Computed values

Calculations on the (010) surface of Sn3SbTe2 [Immm] with r2SCAN+rVV10 yield a work function Φ of 4.49 eV.